Simulation summary

Formula & Space group & Case & Theory & Remark & Result \\
\hline
α-quartz SiO2 & P3221 & S on O's site next to Zr on Si's site, charge +3, spin 1/2, about C1 symmetry, nucleus: Si with 3 O at 1.59 Å and 1 S at 2.34 Å, 2.34 Å from the atom with the most spin & HSE06 & the isotropic part lacks core polarization & ²⁹Si HFC Axx (principal value of smallest magnitude) 19.0 MHz; middle principal silicon-29 HFC value by magnitude 19.5 MHz; ²⁹Si A-tensor eigenvalue of greatest magnitude 21.3 MHz \\
reaction AlCl* → Al* + Cl* on Al/Rh-terminated RhAl(110) precovered with 5.9 Cl per nm² & - & simulation cell of 1.01 nm² in the surface plane & harmonic transition-state theory on RPBE//rev-vdW-DF2 & an adsorbed state may be short-lived; only an estimate, as no saddle converged & log10 k_fwd (s⁻¹) at 200 °C -6.4; log10 k_fwd (s⁻¹) at 300 °C -3.1; log10 k_fwd (s⁻¹) at 400 °C -0.8; log10 of the backward rate constant in site⁻¹ s⁻¹ at 300 °C and unit coverages 13.0 \\
wurtzite AlN & P63mc & Ca on Al's site next to Zn on Al's site, charge +1, spin 3/2, about Cs symmetry, nucleus: Al with 4 N at 1.85 to 1.95 Å, 1.95 Å from the atom with the most spin, mean of 2 alike & PBEsol on HSE06 geometries & a state with opposed spins is lower; the ground state is unsure; the isotropic part lacks core polarization & ²⁷Al Fermi contact coupling A_iso -5.68 MHz; axial part b of the aluminum-27 hyperfine interaction (A∥ = A_iso + 2b) 0.16 MHz \\
breakdown of CH3NC(CH3)NCH already adsorbed on Co/Si-terminated CoSi2(110) into CH3CNCH* and CH3N* & - & - & r2SCAN+rVV10//rev-vdW-DF2 & the same calculation in rev-vdW-DF2 missed its lab check & activation energy from the adsorbed reactant 0.81 eV \\
aqueous cleavage of the Si-Si bond of SiH2-SiH2 in the ring SiH2(SiH2)5 (a cluster model of amorphous silicon) by HF & - & microsolvated by 3 extra waters, 1 mol/L etchant, associative route & LC-ωPBE-D3(BJ)/SMD//B3LYP-D4 & this method missed its lab check & G(reactant complex) − G(separated reactants) at 25 °C 25.4 kJ/mol; relative Gibbs energy of the intermediate adduct (25 °C, separated reactants taken as zero) 86.1 kJ/mol; Gibbs energy ΔG of the second TS (silicon–silicon bond cleavage and hydrogen transfer) relative to the separate reactants at 25 °C 114.5 kJ/mol; G_rel of the product complex (25 °C, reference: infinitely separated reactants) -31.6 kJ/mol \\
monoclinic HfO2(001) after amination, bearing bridging NH2 at 3.8 nm⁻² and bridging OH at 3.8 nm⁻² & - & band of the Hf-O stretch of O bonded to Hf and Mo (mixed with the skeletal bend at Mo bonded to Cl, N and four O; the lower in wavenumber of 2 such; one mode per cell) at the reacting site after the step N-H* + MoO2Cl2 → N-MoO2Cl* + HCl, lateral cell size 1.1 nm² & rev-vdW-DF2 & not checked against measurements; the product may have lower forms; less sure, as it couples to atoms that were held & IR intensity per cell from the dynamic dipole normal to the surface 1.6 km/mol \\
h-BN & - & Al–B defect pair (Al_B–B_N), at the measured lattice, charge +1, spin 1/2, about Cs symmetry, nucleus: N with 3 B at 1.51 Å and 1 Al at 1.99 Å, 3.87 Å from the atom with the most spin & r2SCAN on HSE06 geometries & in a test radical the isotropic part was over 25% off the all-electron value & isotropic ¹⁴N hfcc 3.32 MHz; nitrogen-14 anisotropic hyperfine parameter (A∥ − a)/2 0.72 MHz \\
reaction AlH(CH3)2* → AlH(CH3)* + CH3* on Al/Ni-terminated NiAl(110) precovered with 2.4 dmap per nm² & - & 1.64 nm² cell, dmap: 1-dimethylamino-2-propoxide & RPBE//rev-vdW-DF2 & the layer rearranges into a lower form than its reference; the layer has a lower arrangement that the search missed & reverse reaction barrier with respect to separately adsorbed products 0.56 eV \\